[DFT (PBE)] monoclinic Sc₂GeSiO₇ [Cm], (010)-plane biaxial strain: +2.4%: mean electron mass = 2.62 m_e
[DFT (PBEsol)] In2SiGeO7 [Cm], -1.6% uniaxial strain along [001]: mean electron mass = 0.30 m_e
[DFT (PBEsol)] In2NiF4 [I4/mmm] (remark: not the ground state; doubtful): mean electron mass = 1.56 m_e
[DFT (PBEsol)] tetragonal VTa₃O₁₀ [P-4]: mean electron mass = 0.64 m_e